Computed values

- zinc diselenide [P6_3/mmc]: revPBE+D3(BJ) energy relative to the pyrite phase 313.2 meV atom⁻¹